1. CH$_{3}$C(C)(CH$_{2}$)NH$_{2}$(a) → CH$_{3}$C(CH$_{2}$)NH$_{2}$(a) + C(a) on the cobalt (0001) surface: r2SCAN+rVV10//rev-vdW-DF2 (remark: not checked against measurements) reaction energy (each species adsorbed separately) 0.23 eV